LAK on r²SCAN geometries gives a Ga atom (bonded to 4 O at 1.82 to 1.91 Å) in InGaZnO4 in the amorphous state (no defects, quench #1) (remark: such values missed their lab check; a learned potential made the glass) a ⁷¹Ga quadrupole coupling constant (C_Q) of 18.7 MHz. r²SCAN with semicore states gives a Ga atom (bonded to 5 O at 1.89 to 1.94 Å) in amorphous oxide of Ga and Zn in the atomic ratio 5:1 (no defects, quench #2) (remark: such values missed their lab check; a learned potential made the glass) a ⁷¹Ga quadrupole coupling constant (C_Q) of 15.9 MHz. r²SCAN with semicore states predicts that a Ga atom (bonded to 4 O at 1.82 to 1.89 Å) (the lower in coupling of 2 such) in Ga2O3 in the amorphous state (no defects, quench #3) (remark: such values missed their lab check; a learned potential made the glass) has a ⁷¹Ga quadrupole coupling constant (C_Q) of -19.3 MHz. HSE06 on r²SCAN geometries gives a Ga atom (bonded to 4 O; 3.75 Å from the defect) at an O vacancy holding one H (charge +1; as H on metal; the missing O was bonded to 2 In, 1 Ga and 1 Zn; nearest metals Ga at 1.7 Å, In at 2.1 Å, In at 2.6 Å, Zn at 2.6 Å and Ga at 3.7 Å) in In-Ga-Zn oxide (amorphous, 1:3:2 metal atomic ratio) (remark: such values missed their lab check; a learned potential made the glass) a ⁷¹Ga quadrupole coupling constant (C_Q) of -17.6 MHz. LAK on r²SCAN geometries predicts that a Ga atom (bonded to 4 O; 3.73 Å from the defect) at interstitial H (charge -1; as H on metal; nearest metals Zn at 1.8 Å, In at 1.9 Å, Zn at 2.8 Å, Ga at 3.0 Å and Zn at 3.2 Å) in In-Ga-Zn oxide (amorphous, 1:2:1 metal atomic ratio) (remark: such values missed their lab check; a learned potential made the glass; usually not the lowest form at this charge; includes a lasting rearrangement of the glass) has a ⁷¹Ga quadrupole coupling constant (C_Q) of 18.0 MHz. HSE06 on r²SCAN geometries gives a Ga atom (with a share of the trapped electrons; neighbours O at 1.90, 1.98, 2.03 and 2.18 Å; nearest metal Ga at 2.53 Å; 1.55 Å from the defect) at an O vacancy holding one H (charge -1; as H on metal; the missing O was bonded to 3 Ga; nearest metals Ga at 1.4 Å, Ga at 1.6 Å, Ga at 2.2 Å, Ga at 3.4 Å and Zn at 3.4 Å) in amorphous oxide of Ga and Zn in the atomic ratio 2:1 (remark: such values missed their lab check; a learned potential made the glass; metals trap two of the electrons, and in HSE06 such forms are almost never as stable as charge +1) a ⁷¹Ga quadrupole coupling constant (C_Q) of -18.6 MHz and an electric-field-gradient (EFG) asymmetry η of 0.49. HSE06 on r²SCAN geometries predicts that a Ga atom (with a share of the trapped electrons; neighbours O at 1.88, 1.94, 1.95 and 1.99 Å; nearest metal Ga at 2.81 Å; 2.07 Å from the defect) at an O vacancy holding one H (charge -1; as H on metal; the missing O was bonded to 1 In and 3 Ga; nearest metals Ga at 1.5 Å, Ga at 2.1 Å, Ga at 2.1 Å, In at 2.3 Å and In at 3.5 Å) in amorphous oxide of In and Ga in the atomic ratio 1:5 (remark: such values missed their lab check; a learned potential made the glass; metals trap two of the electrons, and in HSE06 such forms are almost never as stable as charge +1) has a ⁷¹Ga quadrupole coupling constant (C_Q) of -6.4 MHz and an electric-field-gradient (EFG) asymmetry η of 0.84. LAK on r²SCAN geometries gives a Ga atom (bonded to 4 O at 1.79 to 1.95 Å) in amorphous In-Ga-Zn oxide (In:Ga:Zn = 3:1:2) (defect-free, quenched sample 4) (remark: such values missed their lab check; a learned potential made the glass) a ⁷¹Ga quadrupole coupling constant (C_Q) of 24.5 MHz. r²SCAN gives a Ga atom (bonded to 4 O; 3.32 Å from the defect) at interstitial H (charge +1; as a hydroxyl; nearest metals Zn at 2.2 Å, Zn at 2.5 Å, Zn at 2.5 Å, In at 2.7 Å and Zn at 3.1 Å) in In-Ga-Zn oxide (amorphous, 1:1:2 metal atomic ratio) (remark: such values missed their lab check; a learned potential made the glass) a ⁷¹Ga quadrupole coupling constant (C_Q) of -6.5 MHz and an electric-field-gradient (EFG) asymmetry η of 0.58. HSE06 on r²SCAN geometries predicts that a Ga atom (bonded to 4 O at 1.80 to 1.88 Å) (the higher in coupling of 2 such) in amorphous In-Ga-Zn oxide (In:Ga:Zn = 2:2:1) (defect-free, quenched sample 6) (remark: such values missed their lab check; a learned potential made the glass) has a ⁷¹Ga quadrupole coupling constant (C_Q) of 19.9 MHz.